- reduced-density amorphous InGaZnO4 (ρ = 5.53 g cm⁻³), In atom (neighbours O at 2.08, 2.09, 2.23, 2.23 and 2.25 Å; nearest metal Zn at 3.08 Å; 2.18 Å from the defect) at an O vacancy (charge +1; the missing O was bonded to 1 In and 2 Ga; nearest metals Ga at 1.7 Å, In at 2.2 Å, Ga at 2.5 Å, Zn at 3.0 Å and Ga at 3.5 Å): DFT (r2SCAN) (remark: not checked against measurements; a learned potential made the glass; it may ionize in a larger cell; this method's Ga and In couplings were 30 to 70% too small in two measured radicals; the isotropic part lacks core polarization; this form is never the stable one in HSE06) isotropic ¹¹⁵In hyperfine coupling 641 MHz, principal ¹¹⁵In hyperfine value (smallest in size) 615 MHz, principal ¹¹⁵In hyperfine value (middle in size) 616 MHz, principal ¹¹⁵In hyperfine value (largest in size) 691 MHz